formula, system, functional, remark, "segregation energy from its most stable form, off the lattice sites beside an empty Si site, in bulk NiSi2 (negative if bound) (most stable site) [eV]"
Ta substituting for Si at the Σ5 (310)[001] symmetric tilt grain boundary in fluorite NiSi2, one solute atom per 0.92 nm², r²SCAN, not checked against measurements; the solute relaxes over 1 Å off that site, -1.14